Calculated properties

| Compound | Space group | System | Functional | Surface energy [J/m²] |
|---|---|---|---|---|
| Mn4AlSi3 | R3 | (3-1-21) surface | r2SCAN | 1.7 |
| Hf3TeS5 (10-12) | P31m, trigonal | - | r2SCAN+rVV10 | 0.6 |
| Nb12Ge3Sb (312) | Fm-3, cubic | - | r2SCAN | 2.1 |
| Na3W2O7 | Cmc21 | (100) surface | PBEsol | 0.4 |